DFT results

compound  case  theory  remark  result
2×1-reconstructed Si(100) with both atoms of each dimer terminated by one H apiece  reaction Si-H* + MoO2Cl2 → Si-Cl* + MoHO2Cl at a full inhibitor layer of butylphosphonic acid (bound by BuPO3H2 + H* → PC4H10O3* + H2; 5.1 per nm²), less one molecule per cell,, 1.18 nm² supercell, gas pressure 10 Pa  transition-state theory on rev-vdW-DF2//r2SCAN+rVV10  not checked against measurements; from a constrained structure, not a true saddle; with estimated vibrations  log₁₀ of the net reaction rate per surface site (s⁻¹) at 250 °C, side reactions ignored -9.5; log₁₀ of the net reaction rate per surface site (s⁻¹) at 400 °C, side reactions ignored -7.5; log₁₀ of the net reaction rate per surface site (s⁻¹) at 550 °C, side reactions ignored -6.1
an intermediate of the gas-phase ligand exchange Mo(CH2CHCH2)Cp(CO)2 + AlCl3 → MoCpCl(CO)2 + Al(CH2CHCH2)Cl2  singlet, with both the old and the new bonds  PBE0-D3(BJ)//ωB97X-D3(BJ)  not checked against measurements  enthalpy change from the free reactants at 298 K -38.6 kJ mol⁻¹
pristine ruthenium (0001) substrate  C atom (in CH3; bonded to 3 H, and to 3 Ru of the surface; one of 2 alike) of reacted AlMe3 (split into CH3Al (on Ru) and 2 × CH3 (on Ru)), adsorbed at an areal density of 0.99/nm²  r2SCAN ΔSCF on r2SCAN+rVV10 geometries  not checked against measurements; other products may be lower  C 1s binding energy plus the adsorbate-free surface's work function, minus the 1s binding energy of C bonded to 3 H and Al in gaseous AlMe3 -0.23 eV; initial-state part of the C 1s shift (relative to C bonded to 3 H and Al in gaseous AlMe3, after adding the adsorbate-free surface's work function) 3.04 eV; final-state (screening) part of the C 1s shift (relative to C bonded to 3 H and Al in gaseous AlMe3, after adding the adsorbate-free surface's work function) -3.27 eV
neutral Pd atom interacting with a neutral Sb atom in vacuum  lowest state found, impact parameter b = 0, vs. E$_{cm}$  scalar-relativistic LDA  not checked against measurements  classical turning point at 1 eV 1.875 Å; classical turning point at 3 eV 1.807 Å; classical turning point at 10 eV 1.661 Å; classical turning point at 30 eV 1.468 Å; classical turning point at 100 eV 1.216 Å; classical turning point at 300 eV 0.967 Å
Ce(HO$_{2}$)$_{2}$(H$_{2}$O)$_{5}$²⁺ (aq)  distorted tricapped trigonal prismatic, singlet, ligand bound by 2 O and 2 OH, protonated at coordinated O ×2; ligand, in any protonation state: peroxide  B3LYP-D4/C-PCM with no outer waters  -  maximum harmonic vibrational wavenumber 3832 cm^-1
SiCl$_{3}$/Ir(111) adsorption system  -  r2SCAN+rVV10//rev-vdW-DF2  the same calculation in rev-vdW-DF2 missed its lab check  formation energy relative to HCl(g), SiH$_{4}$(g) and H$_{2}$(g) -4.62 eV
gaseous TiF3I  -  ωB97X-D3(BJ)  -  total dipole moment 0.54 D
the gas-phase dissociative electron attachment e⁻ + BCl2(NCO) → BCl(NCO) + Cl⁻  -  r2SCAN-D4//ωB97X-D3(BJ)  not checked against measurements  thermodynamic threshold energy at 0 K 1.36 eV
amorphous multicomponent oxide with In, Ga and Zn cations in a mole ratio of 10:1:1  In atom (bonded to 4 O; 3.87 Å from the defect) at interstitial H (charge -1; as H on metal; nearest metals In at 1.9 Å, In at 2.2 Å, In at 2.6 Å, In at 3.2 Å and In at 3.3 Å)  LAK on r2SCAN geometries  such values missed their lab check, which had only other elements; a learned potential made the glass; usually not the lowest form at this charge  C_Q(¹¹⁵In) 117 MHz
Ge(100)-(2×1), with one H on each dimer atom  GeCl4 adsorbed, 1.28 nm² cell  HSE06-D3(BJ)//r2SCAN+rVV10  not checked against measurements  E$_{ads}$ of the molecule (negative = bound) -0.54 eV
otherwise H-passivated Si(001)-2×1 surface  reaction PH3(g) → PH2* + H* (dissociative adsorption) at the two atoms of one dimer (bare Ge and bare Ge), periodic surface cell, 2.36 nm²  ωB97M-V//r2SCAN+rVV10  not checked against measurements  adsorption energy before reaction (negative if bound) -0.98 eV; reaction energy with the separated reactants as the zero of energy, to the product -1.93 eV
bare TiN(100)  N atom (bonded to 2 C and Ta; N-C 1.44 to 1.46 Å, N-Ta 2.05 Å) of intact adsorbed Ta(NMe2)5, coverage 0.86 per nm²  RPBE ΔSCF on r2SCAN+rVV10 geometries  not checked against measurements; the hole is probably overscreened in this small cell  core-level N 1s binding-energy shift (relative to N bonded to 2 C and Ta in gaseous Ta(NMe2)5, 1.45, 1.45 and 2.04 Å from its heavy neighbours, after adding the adsorbate-free surface's work function) -1.52 eV